Compound; Case; Method; Remark; Result
Cu2O(100) with 5.6 bridging OH per 100 Å² (model for the native oxide on copper); "reaction HfCl4 → HfCl3* + Cl* at a full inhibitor layer of (dimethylamino)trimethylsilane (bound by SiMe3(NMe2) + H* → SiC3H9* + C2H7N; 2.8 per nm²), less one molecule per cell,, 1.43 nm² cell"; optB88-vdW//r2SCAN+rVV10; "not checked against measurements; from a constrained structure, not a true saddle"; "transition-state level, with the zero of energy at the separated reactants -1.17 eV; activation barrier relative to the adsorbed state 0.42 eV; change in transition-state energy on inhibition, inhibited minus uninhibited, most favourable site on each surface -0.18 eV"
Zn + Xe system (two neutral atoms in free space); lowest electronic state found, spin-unrestricted; scalar-relativistic Hartree-Fock; unlike r2SCAN's; number of spin-up minus spin-down electrons with the atoms 0.6 Å apart 2
the third transition state in the aqueous oxidation of the Si-H bond of Si(NH2)3-H (a cluster model of hydrogen-rich nitride or polysilazane) by H2O2; "3 further explicit waters, etchant at 1 mol/L, multistep oxidation; at this point: Si-O forms"; B3LYP-D4/C-PCM; -; "Si(central)–H(leaving) bond length 1.504 angstrom; unsigned wavenumber of the imaginary mode 81 cm^-1; Si-O distance (forming bond) 2.338 angstrom; entering group–reaction centre–leaving group angle 89 degrees"
the reaction Rh(acac)(CO)2* → Rh(CO)2* + acac* on Rh(211); acac: acetylacetonate; RPBE//rev-vdW-DF2; this method puts whole depositions too far uphill; ΔE_rxn (species adsorbed separately) -0.38 eV
amorphous InGaZnO4 with a low mass density of 5.53 g cm⁻³; Ga atom (bonded to 4 O at 1.79 to 1.92 Å), defect-free, quenched sample 6; HSE06 on r2SCAN geometries; "such values missed their lab check; a learned potential made the glass"; ⁷¹Ga quadrupole coupling C_Q (eQV_zz/h) -24.6 MHz
Mo(PhEt)2 adsorbed on Mo(110) precovered with 9.1 H per nm²; 1.75 nm² cell, PhEt: ethylbenzene; RPBE//rev-vdW-DF2; the same calculation in rev-vdW-DF2 missed its lab check on clean surfaces; "adsorption energy ΔE_ads (exothermic negative) 0.60 eV; adsorption energy difference from the bare surface (positive if weaker) 0.38 eV"
gas-phase reaction InH2(NH2) → InH2 + NH2; -; a collision-limit estimate on r2SCAN-D4//PBE0-D3(BJ); not checked against measurements; "log₁₀ of the upper-bound high-pressure-limit rate coefficient in s⁻¹ at 200 °C -16.0; log₁₀ of the upper-bound high-pressure-limit rate coefficient in s⁻¹ at 300 °C -10.2; log₁₀ of the upper-bound high-pressure-limit rate coefficient in s⁻¹ at 400 °C -6.1"
amorphous In2O3; reaction In-O + H2O → In-OH + H-O of one molecule with one In-O bond, at one 2.02 Å bond picked for a low transition state, with the attacked In bonded to 6 O, and the leaving O to 3 In at angles of 98° and 138° to the bond; r2SCAN on r2SCAN+rVV10 geometries; "the same calculation in r2SCAN+rVV10 missed its lab check on reaction energies; a learned potential made the glass; other bonds change too; the search is unsure in glasses with a metal; the attacked bond doesn't fully break"; reaction energy relative to the gas-phase molecule and the pristine glass (negative = exothermic) -0.41 eV